DFT results

trigonal Cr2 N1 [P-31m, no. 162]; revPBE; spin moment of chromium 1.23 μ_B
pseudo-hollandite TlCr<sub>5</sub>Se<sub>8</sub>; r²SCAN; spin moment of chromium 2.95 μ_B